Simulation summary

PBEsol gives Sc₂V₂GeSi (P4mm) (uniaxial strain ∥ [100]: -2%) a density of states within about 0.2 eV of the Fermi level of 0.993 states/eV per atom, a spin polarisation near the Fermi level of 1.53 % and a largest spin moment on one atom of 0.137 μB. rSCAN predicts that LiMgIn₂ (F4̄3m) has a density of states within about 0.2 eV of the Fermi level of 0.459 states/eV per atom and a mean Fermi velocity of 9.594 10⁵ m/s.